compound & space group & functional & formation energy per atom [eV/atom] \\
\hline
monoclinic NaTiVF$_6$ & C2/c & r²SCAN+U & -3.29 \\
hexagonal YRh$_3$Ge$_2$ & P6$_3$/mmc & DFT (r2SCAN) & -0.85 \\
orthorhombic BaPb$_2$Te$_3$ & Immm & r²SCAN+rVV10 & -1.00 \\
cubic IrInSb & F$\bar{4}$3m & DFT (r2SCAN) & -0.27 \\
monoclinic Hf$_4$Ni$_2$AsP & Pm & DFT (r2SCAN) & -0.95 \\
tetragonal Y$_2$TiTaSi$_2$ & P$\bar{4}$m2 & DFT (r2SCAN) & -0.69 \\
trigonal CmH$_2$Cl & P$\bar{3}$m1 & r²SCAN+rVV10 & -1.33 \\
tetragonal Na$_2$BeGeS$_4$ & I$\bar{4}$ & DFT (r2SCAN) & -1.04 \\
orthorhombic Rb$_2$AgInAs$_2$ & Ibam & r²SCAN+rVV10 & -0.47 \\
tetragonal Au$_2$Ge$_2$Bi & I4/mmm & DFT (r2SCAN) & 0.17 \\
monoclinic KCaMnBr$_5$ & C2/c & r²SCAN+U+rVV10 & -1.79 \\
rhombohedral Li$_2$ZnSnF$_6$ & R3 & DFT (r2SCAN) & -2.69 \\